formula	case	theory	remark	(-1/-2) charge transition level above the VBM of 4H-SiC [eV]
interstitial C defect in the near-interface region of a SiO2/4H-SiC(1-100) stack	0.9 Å into the 4H-SiC from interface 1, bonded to 3 C at charge +2, bonded to 3 C + 1 Si at charge -4	DFT (r2SCAN)	one site in one model; a metastable level in HSE06; includes a wider rearrangement of the stack; the defect moves or rebonds away from this site; not converged with the cell's size; an unsure charge correction; the same calculation in HSE06 missed its lab check	0.89